First-principles data

TiMo2 [Fd-3m]
functional: BLYP
volume: 17.6 Å³/atom

CaAs2O6 [P-31m]
functional: PET-OMAD-S (machine-learned potential)
bulk modulus: 120 GPa

Pt3Ag2Cu [P-3m1], -2% uniaxial strain along [11-20]
functional: PBEsol
volume: 14.8 Å³/atom

C1 Ge3 Hf1 Si3 [R3m]
functional: HSE06
formation energy: 0.02 eV/atom

K2InBiCl6 (potassium indium bismuth chloride) [R3], +3.38% shear deformation between [11-20] and [0001]
functional: PBEsol
energy relative to the unstrained cell: 0.893 meV/atom
shear stress: 0.254 GPa

BeZnTe2 [P3m1]
functional: optPBE-vdW
elastic Debye temperature: 256.3 K

CaPdBr5 (calcium palladium bromide) [C2/c]
functional: PBEsol
volume: 29.2 Å³/atom

BeHg2ZnTe4 (beryllium mercury zinc telluride) [R3m], biaxially strained by +2.4% in the (10-10) plane
functional: HSE06
calculated smallest direct gap: 0.577 eV
energy relative to the unstrained cell: 8.794 meV/atom
mean in-plane stress, positive in tension: 1.901 GPa

Cd2 Pb2 S1 Se1 Te2 [Pm]
functional: PET-MAD-S 1.6 (machine-learned potential)
volume: 28.2 Å³/atom

Au3Tl2InO6 [C2/m]
functional: MACE-MPA-0 (machine-learned potential)
bulk modulus: 100 GPa

Au1 B1 Ba1 Se3 [C2/m], at p = 6 GPa
functional: HSE06
remark: without LO-TO splitting
highest zone-center phonon frequency: 799 cm-1

Ge1 Si4 Sn3 [Pmm2], at p = 2 GPa
functional: HISS
volume: 24.4 Å³/atom